Compound, Symmetry, System, Functional, Remark, Result
tetragonal ordered Ta0.1Nb0.9, P4/mmm, +1% (001) biaxial strain, GFN1-xTB (tight binding), -, "energy relative to the unstrained cell 2.009 meV/atom; mean in-plane stress, positive in tension 1.436 GPa"
tetragonal SRO, I4/mcm, +2.4% (100) biaxial strain, r²SCAN, doubtful, energy relative to the unstrained cell 12.38 meV/atom
tetragonal CuAl8 intermetallic, I4/mmm, +2% (001) biaxial strain, MACE-MPA-0 (machine-learned potential), -, "energy relative to the unstrained cell 4.152 meV/atom; mean in-plane stress, positive in tension 2.049 GPa"
monoclinic HfTiS3Se, Cm, "+1.8% shear, axes [001] and [010]", rev-vdW-DF2, -, energy relative to the unstrained cell 0.656 meV/atom; shear stress 0.880 GPa
Si5C, P2/m, -2.25% biaxial strain in the (001) plane, PET-OMAD-S (machine-learned potential), -, "energy relative to the unstrained cell 12.34 meV/atom; mean in-plane stress, positive in tension -5.552 GPa"
orthorhombic ordered Mg0.5Zn0.5Te, Pmn21, +2% axial strain in the [100] direction, r²SCAN, -, "energy relative to the unstrained cell 1.981 meV/atom; uniaxial stress, positive in tension 1.012 GPa"
tetragonal Co2PtNi intermetallic, P4/mmm, -2.4% (001) biaxial strain, EAM (force field), -, "energy relative to the unstrained cell 7.358 meV/atom; mean in-plane stress, positive in tension -4.513 GPa"
orthorhombic InAl3P3Sb, Pmm2, +1% axial strain in the [001] direction, MACE-MPA-0 (machine-learned potential), -, "energy relative to the unstrained cell 0.435 meV/atom; uniaxial stress, positive in tension 0.597 GPa"
monoclinic Au8Ag3 intermetallic, C2/m, +3% (001) biaxial strain, EAM (force field), -, "energy relative to the unstrained cell 9.666 meV/atom; mean in-plane stress, positive in tension 2.752 GPa"
Ge5Se7, C2/m, +2% uniaxial strain along [100], SevenNet-0 (machine-learned potential), -, "energy relative to the unstrained cell 0.877 meV/atom; uniaxial stress, positive in tension 0.545 GPa"
orthorhombic CuAg3V4O12 (copper silver vanadium oxide), Immm, +1.5% (001) biaxial strain, CHGNet 0.3.0 (machine-learned potential), -, "energy relative to the unstrained cell 4.176 meV/atom; mean in-plane stress, positive in tension 4.123 GPa"
rhombohedral ordered Sn0.6Si0.4, R-3m, -2% (0001) biaxial strain, MACE-MPA-0 (machine-learned potential), -, "energy relative to the unstrained cell 7.248 meV/atom; mean in-plane stress, positive in tension -2.074 GPa"
ferroelectric perovskite cadmium titanate, Pna21, "(010) plane strained biaxially by -2.25%, remaining dimensions unchanged", PBEsol, -, "energy relative to the unstrained cell 15.04 meV/atom; mean in-plane stress, positive in tension -10.49 GPa"
monoclinic HfWO5 (hafnium tungsten oxide), Pm, +1% (001) biaxial strain, PET-OMat-S (machine-learned potential), -, "energy relative to the unstrained cell 3.391 meV/atom; mean in-plane stress, positive in tension 4.044 GPa"
rhombohedral NiPbH6 (nickel lead hydride), R-3m, +1.2% (10-10) biaxial strain, PBEsol, -, "energy relative to the unstrained cell 0.599 meV/atom; mean in-plane stress, positive in tension 1.028 GPa"
ZnTl3AsSe4, P1, +1% biaxial strain in the (001) plane, r²SCAN, -, "energy relative to the unstrained cell 0.898 meV/atom; mean in-plane stress, positive in tension 0.522 GPa"